Calculated properties

| Formula | System | Theory | Remark | O 1s BE shift (initial state only) vs. mean O BE of the defect-free film [eV] | Defect-induced initial-state shift in the O 1s binding energy of the same atom [eV] |
|---|---|---|---|---|---|
| InGaZnO4 in the amorphous phase | O atom (bonded to 4 Zn; 3.52 Å from the defect) at interstitial H (charge +1; as a hydroxyl; nearest metals Zn at 2.3 Å, Ga at 2.4 Å, Zn at 2.8 Å, In at 3.0 Å and Ga at 3.1 Å) | r²SCAN | not checked against measurements; a learned potential made the glass; the structure isn't a minimum in HSE06; includes a lasting rearrangement of the glass; without the cell's charged background, about 0.2 eV higher per unit of positive charge; with the core hole its sign may differ | -0.01 | 0.21 |